r²SCAN + one-dimensional multiphonon theory with HSE06 coupling gives a complex of P incorporated on the C sublattice and a vacant C site (PC–VC) in 4H-SiC (on the hexagonal site of C and the quasi-cubic site of C, net spin 1 μB at charge +2 and 0 μB at charge +1, in a metastable form at charge +2) (remark: such values missed their lab check badly, and real capture can be far faster) a direct multiphonon capture cross-section at 300 K (hole capture at charge +1) of 5.7e-17 cm².

DD-r²SCAN + one-dimensional multiphonon theory with HSE06 coupling gives W in an interstitial position (W$_\text{i}$) in monoclinic HfO$_{2}$ (net spin 1 μB at charge +3 and 0 μB at charge +2) (remark: other routes probably dominate; such values missed their lab check badly, and real capture can be far faster) a direct multiphonon capture cross-section at 300 K (electron capture at charge +3) of 1.4e-23 cm².